DFT results

Compound  Space group  Case  Functional  E_f [eV]
SnHfZn2O6  R3  neutral antisite Sn on the Zn sublattice (Sn_Zn) (site 2 of 2), 40-atom cell, from the pure elements  r2SCAN meta-GGA  2.68